bare m-HfO2(001) surface, surface Hf atom (bonded to 5 O and H, and to C of the adsorbate; 0.8 Å below the adsorbate-free surface's top heavy atom) beside intact adsorbed AlEt3, 0.95 nm⁻² coverage; r2SCAN on r2SCAN+rVV10 geometries (remark: the surface is metastable, as it has a lower form; at best metastable, as a reacted form is lower); initial-state Bader charge of Hf (no core hole) 2.56 e; net Bader charge of the core-ionized hafnium atom, core-hole charge included 2.63 e